r²SCAN+rVV10 run on ordered Mg0.2Cd0.8Te [R3m, #160] finished: hole mass (harmonic mean over directions) = 0.267 m_e
r²SCAN-L run on AlGaV2O8 [Cm, #8] (remark: doubtful) finished: hole mass (harmonic mean over directions) = 2.836 m_e
DFT (LDA) run on Rb2CN2 [C2/m, #12] finished: hole mass (harmonic mean over directions) = 2.388 m_e
rev-vdW-DF2 run on SrGe2Te3 [P-3m1, #164] finished: hole mass (harmonic mean over directions) = 0.202 m_e, shear modulus (Hill average) = 30.28 GPa, Young's modulus (Hill average) = 74.05 GPa, elastic constant C11 = 80.69 GPa, elastic constant C12 = 17.16 GPa
AK13 run on Cs2AlGaF8 [I4/mmm, #139] (remark: doubtful) finished: hole mass (harmonic mean over directions) = 3.100 m_e
DFT-PBEsol run on KCuS [P-6m2, #187] finished: hole mass (harmonic mean over directions) = 0.398 m_e, shear modulus (Hill average) = 29.06 GPa, Young's modulus (Hill average) = 72.60 GPa, elastic constant C11 = 125.4 GPa, elastic constant C12 = 46.86 GPa
WC run on BaSrSn2Te4 [P2/m, #10] finished: hole mass (harmonic mean over directions) = 0.263 m_e
DFT-r2SCAN run on CaGeIn4O8 [R3m, #160] (remark: doubtful) finished: hole mass (harmonic mean over directions) = 2.380 m_e